Simulation summary

Compound & Case & Theory & Remark & Result \\
\hline
cleavage of hydrogen from surface-bound Nb(CH$_3$)$_3$Cl$_2$, with Nb(CH$_2$)(CH$_3$)$_2$Cl$_2$ and H both staying adsorbed, on NbSi$_2$(10$\bar{1}$2) terminated by silicon & - & harmonic transition-state theory on optB88-vdW//rev-vdW-DF2 & the same calculation in rev-vdW-DF2 missed its lab check on barriers; the barrier may be too low, as DFT didn't follow the whole path & log10 of the rate constant of the forward reaction in s⁻¹ at 200 °C 8.9; log10 of the rate constant of the forward reaction in s⁻¹ at 300 °C 9.6; log10 of the rate constant of the forward reaction in s⁻¹ at 400 °C 10.1; common logarithm of the reaction probability per molecule striking the surface from the gas at 300 °C 0.0 \\
Si-Si bond oxidation step in aqueous H$_2$O$_2$ for Si(OH)$_2$-Si on a (100)-like edge of a ten-atom cage cluster cut from bulk Si and terminated with H & 3 additional explicit water molecules, 1 M etchant, stepwise oxidation & LC-ωPBE-D3(BJ)/SMD//B3LYP-D4 & this method missed its lab check; the change with temperature is unreliable & log₁₀(k$_{TST}$/s⁻¹) per bond (80 °C, [etchant] = 1 M) -3.4 \\